DFT results

MgAl2Se4 [No. 166]; DD-RSH-CAM with spin-orbit coupling; calculated lowest direct band-to-band transition energy minus band gap in DD-RSH-CAM 0.00 eV
NaMg2InSe4 [R-3m]; HSE06; calculated minimum direct band gap 2.49 eV
Ni2Ga [Immm]; a learned potential, on a structure that the potential relaxed and DFT didn't; mean atomic volume of the structure optimised with a machine-learned potential and not with DFT 11.51 Å³/atom; energy of formation ΔEf from a machine-learned interatomic potential at the geometry optimized with that potential rather than DFT -0.333 eV/atom; energy relative to competing phases from a machine-learning potential, on a geometry optimized with the potential but not with DFT 74 meV/atom
ZnHfN2 [No. 156]; r²SCAN; D_calc 9.37 g cm⁻³; formation energy with respect to competing phases -68 meV/atom; E_coh 5.53 eV/atom
Se6I2 [No. 5]; r2SCAN+rVV10; volume 32 Å³/atom
ordered BaTe0.5S1.5 [No. 26]; HSE06; calculated minimum direct band gap 1.93 eV
Na3Lu2Cl9 [P1]; r2SCAN+rVV10; magnetization M 0.0 μB per atom
magnesium selenite [No. 148]; vdW-DF3-opt2; magnetization M 0.0 μB per atom
HoAgSe2 [No. 109]; r²SCAN; enthalpy of formation -1.4 eV/atom
Ag3Mn2F7 [No. 38]; r2SCAN+U; enthalpy of formation -2.0 eV/atom
NaRuSb [No. 129]; r²SCAN; volume 22 Å³/atom
Pd2BeAl [No. 123]; r²SCAN; magnetization M 0.0 μB per atom
Cr3O2F4 [P21/c]; r2SCAN+U; enthalpy of formation -2.6 eV/atom
CsAuO2 [No. 62]; PBE; enthalpy of formation -0.8 eV/atom
Cs2NaTaS4 [No. 70]; HSE06; calculated minimum direct band gap 3.81 eV
Mg2VF6 [No. 136]; r2SCAN+U; volume 11 Å³/atom
K3Mn2O8 [No. 166]; HSE06; calculated band-gap energy 0.2 eV
Th2N2Te [No. 139]; r2SCAN+rVV10; shear modulus G 45 GPa; Young's modulus of elasticity 115 GPa
Mg(BF4)I [No. 15]; HSE06; calculated minimum direct band gap 5.14 eV
NaCaReC2 [No. 62]; r²SCAN; D_calc 4.94 g cm⁻³; E_coh 4.94 eV/atom; density of states at the Fermi energy 0.306 per eV per atom
Fe2Hf2Ta2O11 [No. 2]; PBE; calculated minimum direct band gap 0.42 eV
La2CuFeO6 [P21/c]; HSE06; Eg (HSE06) 1.38 eV
yttrium fluoride [No. 221]; r²SCAN; magnetization M 0.0 μB per atom
K2CuSb [Cmcm], temperature: 300, doping: 18; scattering in proportion to the density of states in r2SCAN with spin-orbit coupling; S (ne = 10¹⁸ cm⁻³, T = 300 K, τ⁻¹ ∝ DOS) -355 μV K⁻¹; S (p = 10¹⁸ cm⁻³, T = 300 K, τ⁻¹ ∝ DOS) 492 μV K⁻¹
Ba2CrO3I [No. 129]; r2SCAN+rVV10; enthalpy of formation -2.6 eV/atom
TlMoCl6 [No. 166]; r2SCAN+U+rVV10; volume 26 Å³/atom
lithium aluminum hydride [No. 20]; r²SCAN; shear modulus G 3.6 GPa; Young's modulus of elasticity 9 GPa
Ti4N5 [C2/m]; r²SCAN; volume 10 Å³/atom
double perovskite Sr2CrNbO6; r2SCAN+rVV10; magnetisation μ0M 0.00 T
YRhPtSi2 [P4/nmm]; PBE; enthalpy of formation -1.1 eV/atom
Cs2BiCuCl6 [No. 99]; HSEsol; calculated minimum direct band gap 1.15 eV; D_calc 4.33 g cm⁻³
Rb2LiTc2O8 [No. 5]; r²SCAN; magnetization M 0.0 μB per atom